* monoclinic BiCaO2Br (space group P2_1/m, no. 11): hybrid DFT (HSE06) static k value 13.6
* Ba2SeCl2 (space group P-3m1): r2SCAN+rVV10 static k value 8.7
* BiHfSbO6 (space group P312): DFT (r2SCAN) static k value 34.1
* monoclinic BeNaF3 (space group P2_1/c, no. 14): r2SCAN+rVV10 static k value 6.1
* tetragonal AgThPO (space group P4/nmm, no. 129): DFT (r2SCAN) static k value 40.0
* PbLa2S4 (space group I-42d): r2SCAN+rVV10 static k value 43.7
* orthorhombic Al2PbS4 (space group Cccm, no. 66): DFT (r2SCAN) static k value 35.5
* B2O3-I: DFT (r2SCAN) static k value 4.9; vs lab value: B2O3 (amorphous): static permittivity 3.2 (trace sodium oxide impurity)
* anti-Ruddlesden-Popper Ca4Sb2O (space group I4/mmm): DFT (r2SCAN) static k value 24.9
* tetragonal CuNa5O2S (space group P4/mmm, no. 123): DFT (r2SCAN) static k value 8.0
* Pb3TeSe2 (space group P-3m1): r2SCAN+rVV10 static k value 228.1
* monoclinic RhSi3As3 (space group Cm, no. 8): r2SCAN+rVV10 static k value 19.1